DFT results

Q: What does r²SCAN+rVV10 give for wurtzite AlN co-doped with Mg (4.17% of cation sites) and Ge (4.17% of cation sites) (fully relaxed, single Al44Mg2Ge2N48 SQS) (remark: this method missed its lab check)?
A: The basal-plane high-frequency permittivity ε∞,11, 3 ∥ c is 4.24 and the out-of-plane optical dielectric constant (parallel to c) is 4.43.

Task: estimate the DFT-PBEsol result for wurtzite GaN co-doped with Mg (8.33% of cation sites) and Ta (4.17% of cation sites) (fully relaxed, single Ga42Mg4Ta2N48 SQS) (remark: the same calculation in r2SCAN+rVV10 missed its lab check).
Answer: basal-plane high-frequency permittivity ε∞,11, 3 ∥ c 5.92 and out-of-plane optical dielectric constant (parallel to c) 6.14

Task: estimate the DFT-r2SCAN result for wurtzite AlN with Ca on 8.33% of the cation sites and Hf on 8.33% of the cation sites ((0001) film at +1% biaxial strain, one quasi-random Al40Ca4Hf4N48 cell) (remark: the same calculation in r2SCAN+rVV10 missed its lab check).
Answer: basal-plane high-frequency permittivity ε∞,11, 3 ∥ c 4.60 and out-of-plane optical dielectric constant (parallel to c) 4.82

Q: What does DFT-PBEsol give for La-substituted wurtzite ZnO (cation-site fraction 4.17%) with compensating cation vacancies (cation-site fraction 2.08%) (fully relaxed, single Zn45La2O48 SQS) (remark: the same calculation in r2SCAN+rVV10 missed its lab check)?
A: The basal-plane high-frequency permittivity ε∞,11, 3 ∥ c is 4.98 and the out-of-plane optical dielectric constant (parallel to c) is 5.08.

Task: estimate the r²SCAN+rVV10 result for wurtzite GaN co-doped with Sr (25% of cation sites) and Zr (25% of cation sites) (fully relaxed, single Ga24Sr12Zr12N48 SQS) (remark: this method missed its lab check).
Answer: basal-plane high-frequency permittivity ε∞,11, 3 ∥ c 6.28 and out-of-plane optical dielectric constant (parallel to c) 6.27

Task: estimate the DFT (LDA) result for wurtzite Al0.67Sc0.33N:C,O (4.17% C and 4.17% O on an anion-site basis) (fully relaxed, single Al32Sc16C2N44O2 SQS) (remark: the same calculation in r2SCAN+rVV10 missed its lab check).
Answer: basal-plane high-frequency permittivity ε∞,11, 3 ∥ c 5.43 and out-of-plane optical dielectric constant (parallel to c) 5.88

Q: What does DFT-HSE06 give for wurtzite AlN with Sr on 4.17% of the cation sites and Zr on 4.17% of the cation sites (stress-free, one quasi-random Al44Sr2Zr2N48 cell) (remark: the same calculation in r2SCAN+rVV10 missed its lab check)?
A: The basal-plane high-frequency permittivity ε∞,11, 3 ∥ c is 4.37 and the out-of-plane optical dielectric constant (parallel to c) is 4.55.

Q: What does DFT-r2SCAN give for Zr-substituted wurtzite Al0.75Sc0.25N (cation-site fraction 6.25%) with compensating cation vacancies (cation-site fraction 2.08%) (film orientation (0001), -3% biaxial strain, Al32Sc12Zr3N48 simulation cell, one quasi-random structure) (remark: the same calculation in r2SCAN+rVV10 missed its lab check)?
A: The basal-plane high-frequency permittivity ε∞,11, 3 ∥ c is 5.01 and the out-of-plane optical dielectric constant (parallel to c) is 5.25.

Q: What does r²SCAN+rVV10 give for wurtzite Al0.75Sc0.25N co-doped with Mg (2.08% of cation sites) and Si (2.08% of cation sites) (fully relaxed, single Al34Sc12SiMgN48 SQS) (remark: this method missed its lab check)?
A: The basal-plane high-frequency permittivity ε∞,11, 3 ∥ c is 4.79 and the out-of-plane optical dielectric constant (parallel to c) is 5.01.

Q: What does DFT-PBEsol give for wurtzite Al0.75Sc0.25N co-doped with Zn (8.33% of cation sites) and Si (8.33% of cation sites) (fully relaxed, single Al28Sc12Si4Zn4N48 SQS) (remark: the same calculation in r2SCAN+rVV10 missed its lab check)?
A: The basal-plane high-frequency permittivity ε∞,11, 3 ∥ c is 5.40 and the out-of-plane optical dielectric constant (parallel to c) is 5.69.

Q: What does DFT (LDA) give for wurtzite ZnO with Be on 50% of the cation sites (stress-free, one quasi-random Zn24Be24O48 cell) (remark: the same calculation in r2SCAN+rVV10 missed its lab check)?
A: The basal-plane high-frequency permittivity ε∞,11, 3 ∥ c is 3.78 and the out-of-plane optical dielectric constant (parallel to c) is 3.87.

Task: estimate the DFT-r2SCAN result for wurtzite AlN co-doped with Ca (8.33% of cation sites) and V (4.17% of cation sites) (fully relaxed, single Al42Ca4V2N48 SQS) (remark: the same calculation in r2SCAN+rVV10 missed its lab check).
Answer: basal-plane high-frequency permittivity ε∞,11, 3 ∥ c 4.61 and out-of-plane optical dielectric constant (parallel to c) 4.83

Q: What does DFT (LDA) give for wurtzite AlN co-doped with Mg (8.33% of cation sites) and Zr (8.33% of cation sites) (fully relaxed, single Al40Mg4Zr4N48 SQS) (remark: the same calculation in r2SCAN+rVV10 missed its lab check)?
A: The basal-plane high-frequency permittivity ε∞,11, 3 ∥ c is 4.90 and the out-of-plane optical dielectric constant (parallel to c) is 5.18.

Task: estimate the DFT-HSE06 result for layer-ordered wurtzite GaN with Sc on 25% of cation sites, all in every second (0001) cation layer (Ga36Sc12N48 periodic cell, no epitaxial constraint, relaxed lattice) (remark: the same calculation in r2SCAN+rVV10 missed its lab check).
Answer: basal-plane high-frequency permittivity ε∞,11, 3 ∥ c 5.37 and out-of-plane optical dielectric constant (parallel to c) 5.39

Q: What does DFT-r2SCAN give for wurtzite GaN with Be on 4.17% of the cation sites and Ti on 4.17% of the cation sites (stress-free, one quasi-random Ga44Be2Ti2N48 cell) (remark: the same calculation in r2SCAN+rVV10 missed its lab check)?
A: The basal-plane high-frequency permittivity ε∞,11, 3 ∥ c is 5.48 and the out-of-plane optical dielectric constant (parallel to c) is 5.67.

Q: What does DFT-r2SCAN give for w-AlN:Gd with Gd at 25% of cation sites (fully relaxed, single Al36Gd12N48 SQS) (remark: the same calculation in r2SCAN+rVV10 missed its lab check)?
A: The basal-plane high-frequency permittivity ε∞,11, 3 ∥ c is 5.13 and the out-of-plane optical dielectric constant (parallel to c) is 5.20.